Relaxed structures from a DFT study of these cases:
- atomic C on the Al-terminated Al3Ti(110) surface; 1.4 C atoms/nm²
- subsurface interstitial C under the Al-terminated Al3Ti(110) surface; 1.4 C atoms/nm²
- inward diffusion of C at the Al-terminated Al3Ti(110) surface; 1.4 C atoms/nm²
- outward diffusion of C at the Al-terminated Al3Ti(110) surface; 1.4 C atoms/nm²
- the transition state for diffusion of C into the Al-terminated Al3Ti(110) surface; 1.4 C atoms/nm²

They can include metastable forms, forms that only their symmetry keeps from distorting, and reference structures, such as a clean host or a free molecule. Many lattices were held, and may come from another functional. Learned potentials proposed many of the starting structures, and made any amorphous part.

A slab (42 Al, 1 C and 12 Ti atoms), relaxed in rev-vdW-DF2 with the first 18 atoms held:
55
Lattice="9.1961 0 0 -4.0263 7.6053 0 0 0 24.3" pbc="T T F"
Al 4.598 0 5.5
Al 6.992 1.268 5.5
Al 0.191 2.535 5.5
Al 2.585 3.803 5.5
Al 4.979 5.07 5.5
Al -1.823 6.338 5.5
Ti 0 0 6.854
Al 2.394 1.268 6.854
Ti 4.789 2.535 6.854
Al -2.013 3.803 6.854
Ti 0.381 5.07 6.854
Al 2.776 6.338 6.854
Al 4.598 0 8.209
Al 6.992 1.268 8.209
Al 0.191 2.535 8.209
Al 2.585 3.803 8.209
Al 4.979 5.07 8.209
Al -1.823 6.338 8.209
Al 0.305 5.029 9.535
Al 0.03 0.016 9.573
Al 4.782 2.531 9.561
Ti 2.823 6.363 9.6
Ti 2.397 1.268 9.665
Ti 7.158 3.789 9.655
Al 6.963 1.271 10.944
Al 4.965 5.043 10.944
Al 4.543 0.009 10.971
Al 0.144 2.49 10.968
Al 2.562 3.749 10.972
C 1.529 5.679 10.988
Al -1.886 6.323 10.968
Ti 4.71 2.492 12.281
Ti 5.11 7.572 12.28
Al 2.32 1.224 12.376
Al 7.079 3.748 12.354
Ti 0.259 5.005 12.395
Al 2.765 6.33 12.426
Al 6.914 1.228 13.668
Al 0.111 2.468 13.688
Al 2.509 3.736 13.72
Al 4.904 5.025 13.67
Al -1.92 6.307 13.687
Al 0.475 7.579 13.721
Ti 2.316 1.223 15.088
Ti 7.113 3.763 15.071
Ti 2.686 6.288 15.099
Al 4.713 2.491 15.214
Al 5.086 7.557 15.213
Al 0.305 5.025 15.316
Al 6.913 1.227 16.319
Al 0.114 2.476 16.338
Al 4.904 5.022 16.32
Al -1.91 6.302 16.337
Al 2.515 3.744 16.357
Al 0.488 7.575 16.357

A slab (42 Al, 1 C and 12 Ti atoms), relaxed in rev-vdW-DF2 with the first 18 atoms held:
55
Lattice="9.1961 0 0 -4.0263 7.6053 0 0 0 24.3" pbc="T T F"
Al 4.598 0 5.5
Al 6.992 1.268 5.5
Al 0.191 2.535 5.5
Al 2.585 3.803 5.5
Al 4.979 5.07 5.5
Al -1.823 6.338 5.5
Ti 0 0 6.854
Al 2.394 1.268 6.854
Ti 4.789 2.535 6.854
Al -2.013 3.803 6.854
Ti 0.381 5.07 6.854
Al 2.776 6.338 6.854
Al 4.598 0 8.209
Al 6.992 1.268 8.209
Al 0.191 2.535 8.209
Al 2.585 3.803 8.209
Al 4.979 5.07 8.209
Al -1.823 6.338 8.209
Al 4.81 2.495 9.546
Al -0.008 0.029 9.569
Ti 2.401 1.274 9.649
Ti 7.174 3.802 9.649
Al 0.362 5.094 9.57
Ti 2.763 6.361 9.602
Al 7.01 1.242 10.935
Al 2.522 3.782 10.884
Al 5.035 5.11 10.885
Al 0.585 7.578 10.936
Al 0.181 2.529 10.953
Al -1.81 6.344 10.953
Ti 0.011 0.029 12.287
Al 2.397 1.224 12.341
Ti 4.784 2.548 12.276
Al -1.977 3.777 12.34
C 3.856 4.297 12.342
Ti 0.353 5.078 12.287
Al 2.841 6.213 12.343
Al 0.18 2.522 13.642
Al -1.804 6.339 13.642
Al 7.008 1.237 13.676
Al 0.59 7.577 13.677
Al 2.491 3.801 13.757
Al 5.035 5.149 13.755
Ti 2.383 1.28 15.057
Ti -2.015 3.82 15.056
Ti 2.757 6.376 15.124
Al 9.176 0.035 15.228
Al 4.798 2.519 15.23
Al 0.365 5.107 15.228
Al 4.576 0.02 16.328
Al 6.99 1.298 16.328
Al 0.194 2.566 16.297
Al -1.848 6.354 16.297
Al 2.597 3.828 16.362
Al 4.955 5.075 16.36
